r²SCAN predicts that interfacial W in the Rh(111)/N-TiN(111) coincidence interface (N-terminated TiN) (most stable site, one solute atom per 1.00 nm², matched at 16:13 surface cells, rotated by 13.9°, TiN strained by -0.4% and -0.4%) (remark: an idealized interface, with no sites tried inside the TiN) has a shortest W-Rh distance from the solute of 2.63 Å, a Bader charge of the W solute of 1.22 e, a Hirshfeld magnetic moment of the W solute of 0.00 μB and a Voronoi volume of the W solute of 13.4 Å³.